First-principles data

Zn2Sn2As3P (C2), at T = 600 K
functional: r2SCAN+rVV10
a-axis lattice thermal conductivity: 8.4 W/mK
lattice thermal conductivity along [010]: 8.5 W/mK
lattice thermal conductivity κl in the c direction: 7.9 W/mK